{"compound": "Si dangling bond back-bonded to three Si atoms near the HfSiO4/Si(001) interface", "system": "0.6 Å into the Si from interface 1, the upper (001) face of Si against HfSiO4, total charge +1, reaction: Si-H + H in a bond of the channel → bare Si + H2", "method": "HISS", "remark": "one path at one site in one model; the H2 is bound to the site; the same calculation in HSE06 missed its lab check", "saddle-point energy measured from the separated neutral dangling bond, H2 in vacuum and a hole at the valence band maximum of silicon [eV]": 0.22, "relative energy of the final state (zero = isolated neutral dangling bond + H2 gas + hole at EV of Si) [eV]": -0.35}